- CdPbS₂ (P3m1, trigonal), under 2 GPa: PBE0@PBE theoretical band gap 2.35 eV